Simulation summary

HSE06 on r2SCAN+rVV10 geometries gives Sr-doped 180° (010) domain wall (Sr on the Hf site) in the polar orthorhombic Pca2_1 phase of HfO$_{2}$ (with the tetragonal pattern kept and the polar layers in register, charge -2, defect at (0, 0, 0) of the non-polar parent's cell, one defect per 53 Å² of wall, wall moving with oxygen staying in its cation tetrahedron) (remark: not checked against measurements; the wall slides freely from some places; uncorrected for its images' field, which can attract the wall) a maximum cumulative energy rise as the domain wall passes the defect, easier direction of 0.437 eV and a largest overall uphill energy for the domain wall to get past the defect, harder of the two directions of 0.440 eV.

HSE06-D3//r2SCAN+rVV10 predicts that SiF$_{4}$-adsorbed hydroxylated m-ZrO$_{2}$ ($\bar{1}$11) surface, 4.5 bridging OH groups/nm² (coverage 0.75 per nm², intact) (remark: not checked against measurements; a bond of the surface opens) has an adsorption energy, defined as E(adsorbate/surface) − E(surface) − E(free adsorbate) of -2.60 eV.